Simulation summary

Formula & System & Method & Remark & Result \\
\hline
amorphous Al2O3 film surface with an areal OH density of 7.2/nm² & W(CO)6 adsorbed on a full inhibitor layer of (dimethylamino)trimethylsilane (bound by SiMe3(NMe2) + H* → SiC3H9* + C2H7N; 2.7 per nm²), less one molecule per cell,, 1.11 nm² cell, gas at 10 Pa & transition-state theory on ωB97M-V//r2SCAN+rVV10 & not checked against measurements; one patch of a glass that a learned potential made; the slab has a lower form; with estimated vibrations & log10 of the fractional coverage of physisorbed or chemisorbed intact molecules in equilibrium with the gas at 250 °C, not counting reactions -6.2 \\
clean Ru(0001) & trimethylaluminium adsorbed on a full inhibitor layer of (dimethylamino)trimethylsilane (bound by SiMe3(NMe2) → SiC5H14N* + ½ H2; 1.9 per nm²), less one molecule per cell,, 1.57 nm² cell, gas at 10 Pa & transition-state theory on rev-vdW-DF2//r2SCAN+rVV10 & not checked against measurements; with estimated vibrations & log10 of the fractional coverage of physisorbed or chemisorbed intact molecules in equilibrium with the gas at 250 °C, not counting reactions 0.0 \\
clean W(110) & tetrakis(dimethylamido)hafnium adsorbed on a full inhibitor layer of butylphosphonic acid (bound by BuPO3H2 → PC4H10O3* + ½ H2; 5.4 per nm²), less one molecule per cell,, 1.48 nm² cell, gas at 10 Pa & transition-state theory on rev-vdW-DF2//r2SCAN+rVV10 & not checked against measurements; the reference layer relaxed to a lower form; with estimated vibrations & log10 of the fractional coverage of physisorbed or chemisorbed intact molecules in equilibrium with the gas at 250 °C, not counting reactions -10.2 \\
amorphous SiO2 film surface with an areal OH density of 4.1/nm² & MoCl5 adsorbed on a full inhibitor layer of methanesulfonic acid (bound by MeSO3H + OH* → CH3SO3* + H2O; 3.4 per nm²), less one molecule per cell,, 1.45 nm² cell, gas at 10 Pa & transition-state theory on HSE06-D3(BJ)//r2SCAN+rVV10 & not checked against measurements; one patch of a glass that a learned potential made; the slab has a lower form; with estimated vibrations & log10 of the fractional coverage of physisorbed or chemisorbed intact molecules in equilibrium with the gas at 400 °C, not counting reactions -6.8 \\
β-Si3N4(0001) with 6.0 × 10¹⁴ cm⁻² OH and 6.0 × 10¹⁴ cm⁻² NH & butanal adsorbed, 1.50 nm² cell, gas at 10 Pa & transition-state theory on rev-vdW-DF2//r2SCAN+rVV10 & not checked against measurements; the slab has a lower form & log10 of the fractional coverage of physisorbed or chemisorbed intact molecules in equilibrium with the gas at 250 °C, not counting reactions -6.8 \\
wurtzite CoO(0001) with 5.7 bridging OH per nm² (a model of native cobalt oxide) & tricarbonyl(trimethylenemethane)ruthenium adsorbed on a full inhibitor layer of acetylacetone (enol) (bound by Hacac + OH* → C5H7O2* + H2O; 2.8 per nm²), 1.40 nm² cell, gas at 10 Pa & transition-state theory on HSE06-D3(BJ)//r2SCAN+rVV10 & not checked against measurements; with estimated vibrations & log10 of the fractional coverage of physisorbed or chemisorbed intact molecules in equilibrium with the gas at 250 °C, not counting reactions -9.4 \\
bare TiN(100) & (2,4-dimethylpentadienyl)(ethylcyclopentadienyl)ruthenium adsorbed on a full inhibitor layer of butanethiol (bound by BuSH → C4H9S* + ½ H2; 5.6 per nm²), less one molecule per cell,, 1.78 nm² cell, gas at 10 Pa & transition-state theory on r2SCAN+rVV10 & not checked against measurements; its electronic state is in doubt; the reference layer relaxed to a lower form; with estimated vibrations & log10 of the fractional coverage of physisorbed or chemisorbed intact molecules in equilibrium with the gas at 250 °C, not counting reactions -10.2 \\